[r2SCAN+rVV10] Sr2BiBr [R-3m, No. 166]: magnetization M = 0.0 μB/atom
[r2SCAN+rVV10] TiOsP [P-62m, No. 189]: magnetization M = 0.0 μB/atom
[HSE06] WO3 [Pbcm, No. 57]: magnetization M = 0.0 μB/atom
[r²SCAN] Ba9Mn7O20 [C2/c]: magnetization M = 0.0 μB/atom